Q: What does r²SCAN give for Fe3Se4 (C2/m, monoclinic)?
A: The unscreened plasma energy of free electrons is 2.61 eV, the least unscreened plasma energy over polarisations is 0.26 eV, the lowest plasmon is 19.92 eV, the sunlight absorbed by an opaque piece is 55 %, the daylight through a 10 nm film is 39 % and the width of hyperbolic range is 0.00 eV.

Q: What does r²SCAN give for Rh2Zn2Ga (P4/mbm, tetragonal)?
A: The unscreened plasma energy of free electrons is 4.77 eV, the least unscreened plasma energy over polarisations is 2.82 eV, the lowest plasmon is 13.80 eV, the sunlight absorbed by an opaque piece is 46 %, the daylight through a 10 nm film is 31 % and the width of hyperbolic range is 0.77 eV.

Task: estimate the r²SCAN result for Y6CN2S2 (C2/m).
Answer: unscreened plasma energy of free electrons 3.13 eV, least unscreened plasma energy over polarisations 2.69 eV, lowest plasmon 14.46 eV, sunlight absorbed by an opaque piece 62 %, daylight through a 10 nm film 53 % and width of hyperbolic range 0.00 eV

Q: What does r²SCAN give for Ba8Pd3Au2 (Cmmm, orthorhombic)?
A: The unscreened plasma energy of free electrons is 2.27 eV, the least unscreened plasma energy over polarisations is 2.14 eV, the lowest plasmon is 8.57 eV, the plasmonic quality −ε1/ε2 at 633 nm is 0.26, the sunlight absorbed by an opaque piece is 50 % and the daylight through a 10 nm film is 55 %.

Q: What does r²SCAN give for Mg3PdPt2In3 (P-62m)?
A: The unscreened plasma energy of free electrons is 5.58 eV, the least unscreened plasma energy over polarisations is 5.08 eV, the lowest plasmon is 12.49 eV, the plasmonic quality −ε1/ε2 at 633 nm is 1.0, the sunlight absorbed by an opaque piece is 27 % and the daylight through a 10 nm film is 30 %.

Q: What does r²SCAN give for Hf4InGaC2 (P-6m2, hexagonal)?
A: The unscreened plasma energy of free electrons is 4.17 eV, the least unscreened plasma energy over polarisations is 1.76 eV, the lowest plasmon is 15.88 eV, the sunlight absorbed by an opaque piece is 48 %, the daylight through a 10 nm film is 27 % and the width of hyperbolic range is 0.00 eV.

Q: What does r²SCAN give for CaPb (P4/mmm, tetragonal)?
A: The unscreened plasma energy of free electrons is 6.39 eV, the least unscreened plasma energy over polarisations is 3.31 eV, the lowest plasmon is 11.39 eV, the plasmonic quality −ε1/ε2 at 633 nm is 0.85, the sunlight absorbed by an opaque piece is 33 % and the daylight through a 10 nm film is 51 %.

Q: What does r²SCAN give for Sc2Rh3Si (R-3m, rhombohedral)?
A: The unscreened plasma energy of free electrons is 4.33 eV, the least unscreened plasma energy over polarisations is 3.15 eV, the lowest plasmon is 11.10 eV, the plasmonic quality −ε1/ε2 at 633 nm is 0.01, the sunlight absorbed by an opaque piece is 38 % and the daylight through a 10 nm film is 16 %.

Task: estimate the r²SCAN result for Y6SbP3Se2 (C2/m).
Answer: unscreened plasma energy of free electrons 3.92 eV, least unscreened plasma energy over polarisations 3.55 eV, lowest plasmon 16.29 eV, sunlight absorbed by an opaque piece 64 %, daylight through a 10 nm film 57 % and width of hyperbolic range 0.00 eV

Task: estimate the r2SCAN+rVV10 result for BiAuSe (P3m1).
Answer: unscreened plasma energy of free electrons 4.25 eV, least unscreened plasma energy over polarisations 4.15 eV, lowest plasmon 11.11 eV, plasmonic quality −ε1/ε2 at 633 nm 0.56, sunlight absorbed by an opaque piece 27 % and daylight through a 10 nm film 11 %

Task: estimate the r²SCAN result for Mg8Ni2Rh (C2/m, monoclinic).
Answer: unscreened plasma energy of free electrons 4.57 eV, least unscreened plasma energy over polarisations 4.18 eV, lowest plasmon 12.82 eV, plasmonic quality −ε1/ε2 at 633 nm 0.22, sunlight absorbed by an opaque piece 34 % and daylight through a 10 nm film 22 %

Q: What does r²SCAN give for GaAl3 (Pmmm, orthorhombic)?
A: The unscreened plasma energy of free electrons is 12.12 eV, the least unscreened plasma energy over polarisations is 11.73 eV, the lowest plasmon is 15.21 eV, the plasmonic quality −ε1/ε2 at 633 nm is 2.3, the sunlight absorbed by an opaque piece is 9 % and the daylight through a 10 nm film is 7 %.